- α-cristobalite SiO2(101) with 4.9 single silanols per nm², band of the antisymmetric C-H stretch of CH3 bonded to Ga (4 modes per cell) at the reacting site after the step Hf-O-H* + GaMe3 → Hf-O-GaMe2* + CH4 (earlier: HfCl4 binds at O-H and loses Cl as HCl, then H2O replaces the grafted group's Cl with OH, releasing HCl (three times)), 1.6 nm² cell: PBEsol (remark: not checked against measurements; the product may have lower forms; rough, from few k-points) IR intensity per cell summed over both in-plane directions 23 km/mol